HgSO4 in Pmn2_1 by DFT-HSE06 => theoretical direct band gap 3.71 eV, D_calc 6.24 g/cm3, energy relative to competing phases -45 meV per atom [experiment: density = 6.47 g/cm³]